DFT results

Formula  Symmetry  Functional  Remark  Total magnetic moment per atom [Bohr magnetons per atom]  expt.
CsAgI2  Cmcm  r2SCAN+rVV10  -  0.0  -
SnSeS  R3m  vdW-DF-cx  -  0.0  -
Ti5V4C6  P2_1/m  r2SCAN  -  0.0  -
Zr7N8  Fm-3m  PBEsol  -  0.0  -
Cr2VO5  Cmcm  r2SCAN  -  0.9  -
ScInF6  R-3  r2SCAN0  -  0.0  -
MgNb35N18  Cm  r2SCAN  -  0.0  -
BaMg3Ga2Ge2O10ClF  P2_1  r2SCAN  -  0.0  -
Ti2RuIr2GeSi  Cc  r2SCAN  -  0.0  -
Co4AlGe3  R3  r2SCAN  -  0.4  -
Ag4HgGe2S7  Cc  r2SCAN  -  0.0  -
Zn3(BO3)2  Pnnm  r2SCAN  -  0.0  -
Er11Ni8Bi11  C2  r2SCAN+rVV10  4f moments left out  0.0  -
Ba6Hf4O13  P4/mmm  r2SCAN  -  0.0  -
MnAl2Te4  I-42m  HSE06  -  0.0  -
Zr3O4S2  I4/mmm  HSE06  -  0.0  -
Hf5O9S  Pca2_1  r2SCAN  -  0.0  -
Li3TlGa2O6  Cmc2_1  r2SCAN+rVV10  -  0.0  -
PrPd3Be2  P6/mmm  r2SCAN  4f moments left out  0.0  -
ZrTaGa4  Pmmm  r2SCAN  -  0.0  -
BaRh2Sb2  I4/mmm  r2SCAN+rVV10  -  0.0  -
L12 FeNi3  -  r2SCAN  -  1.3  saturation moment per atom = 1.2 μB (Cu3Au type, ordered, approximate)
Sr2VSbO6  Cmc21  r2SCAN  -  0.0  -
Nb4Te3Br5  P1  r2SCAN+D4  -  0.0  -
W3TeS5  P-62m  r2SCAN+rVV10  -  0.0  -
RbY2Te3  P63/mmc  r2SCAN+rVV10  the magnetic order is undecided  0.1  -
Rh2Pd6Zn6Te  P4mm  r2SCAN  -  0.0  -
La2Se3  R-3c  HSE06  -  0.0  -
Li2Ag8Pb5Mg5S20  C2  r2SCAN+rVV10  -  0.0  -
Sr2CrO3  Immm  r2SCAN0  -  0.0  -
Mg2Tc3Ge  P6_3/mmc  PBEsol  -  0.0  -
Zr2GeSiSbTe  P-4m2  r2SCAN  -  0.0  -